With DFT (r2SCAN), we obtain for orthorhombic In1 Lu2 Ni2 (space group Cmmm, orthorhombic) (axes labelled so that a is shorter than b) (remark: not checked against measurements) an area fraction of open FS sheets of 99 % and a fraction of the total Fermi surface area in closed electron pockets of 1 %.